Task: estimate the r2SCAN result for a TaVO5(010) slab in P21/m, #11 (thickness t = 3.7 Å).
Answer: surface formation energy 0.60 J/m2